Calculated properties

At the LAK on r²SCAN geometries level, an O atom (bonded to 2 In and 1 Ga; 2.55 Å from the defect) at an O vacancy (charge +2; the missing O was bonded to 1 In and 2 Ga; nearest metals In at 2.2 Å, Ga at 2.4 Å, Ga at 2.8 Å, In at 2.9 Å and In at 3.4 Å) in indium gallium oxide (amorphous, 1 In per 1 Ga) (remark: such values missed their lab check; a learned potential made the glass; includes a lasting rearrangement of the glass) shows a quadrupole coupling C_Q of ¹⁷O of 5.16 MHz. According to DFT (r2SCAN), vacancy-mediated Si diffusion in ruthenium aluminide in Pm-3m, no. 221 (starting from Si on Ru's site and a vacancy of Ru, whose lowest pair has Si moved to Al's site) (remark: this method missed its lab check) has an activation energy of diffusion at a fixed vacancy concentration of 1.06 eV. At the DFT (PBEsol) level, the fcc Ir Σ7(321)[-111] symmetric tilt GB with Ru solute (1.21 solute atoms per nm²) (remark: the same calculation in r2SCAN missed its lab check; the solute's site lies off the boundary plane) shows a segregation energy from its most stable site in bulk Ir (negative if bound) (most stable site) of -0.03 eV. At the r²SCAN+rVV10 level, the etch step Cl(g) → Cl (on its neighbour Si), with none of the surface's bonds parted (the first reaction of Cl• near the Si-Si back bond of (*Si)2(*SiCl)SiCl; doped with As; As in place of a subsurface Si, two bonds from the site) on Si(100)-(2×1), with one Cl on each dimer atom (1.18 nm² cell) (remark: the etchant has already bound at the start; the saddle may be that of another motion; without the halogen atom's spin-orbit coupling) shows a zero-point correction to the transition-state energy (relative to the separated reactants) of 0.01 eV.